Simulation summary

We ran r2SCAN+rVV10 on (Mg, Ta) co-doped rutile TiO2 with 1 Mg and 2 Ta on Ti sites in 8 formula units (most stable arrangement identified, unstressed, Imm2 (No. 44)) (remark: not checked against measurements) and found that its mean bond length of Ta is 1.974 Å, its shortest bond of Ta is 1.913 Å, its effective coordination number of Ta is 5.9, its largest displacement of Ta from its ideal site is 0.06 Å, its mean bond length of Ti is 1.956 Å and its shortest bond of Ti is 1.877 Å. We ran r2SCAN+rVV10 on (Ga, Ta) co-doped rutile TiO2 with 2 Ga and 2 Ta on Ti sites in 8 formula units (most stable configuration found, cell and ions fully relaxed, Cm symmetry) (remark: not checked against measurements) and found that its mean bond length of Ta is 1.978 Å, its shortest bond of Ta is 1.950 Å, its effective coordination number of Ta is 6, its largest displacement of Ta from its ideal site is 0.06 Å, its mean bond length of Ti is 1.951 Å and its shortest bond of Ti is 1.863 Å. When α-PbO2-type TiO2 with 3 Ga for Ti and 3 Ta for Ti in 8 formula units (one quasi-random cell, stress-free, space group P1) is calculated with r2SCAN+rVV10 (remark: not checked against measurements; the α-PbO2-type cell's phonons weren't tested), the mean bond length of Ta is 1.965 Å, the effective coordination number of Ta is 5.5, the mean bond length of Ti is 1.926 Å, the effective coordination number of Ti is 5, the mean bond length of Ga is 1.980 Å and the effective coordination number of Ga is 5.7.